DFT results

second intermediate along the pathway by which H3PO4 breaks the In–Sb bond of InCl2(H2O)-SbH2 (a cluster representing InSb) in water, 3 further explicit waters, etchant at 1 mol/L, a path on which the metal first binds the new group; at this point: with the bond whole and a new group other than water on the metal; ωB97M-V/SMD//B3LYP-D4; In-Sb Wiberg bond order (bond to the leaving group): 0.56; intrinsic atomic orbital charge on the central In: 1.15 e; intrinsic atomic orbital charge on the leaving Sb: 0.57 e
first transition state encountered when liquid water cleaves the In-Sb bond of In(OH)2(H2O)-SbH2 (a cluster representing InSb), 3 further explicit waters, in pure water, hydrolysis; at this point: 2 H transfers; ωB97M-V/SMD//B3LYP-D4; In-Sb Wiberg bond order (bond to the leaving group): 0.76; intrinsic atomic orbital charge on the central In: 1.36 e; intrinsic atomic orbital charge on the leaving Sb: 0.35 e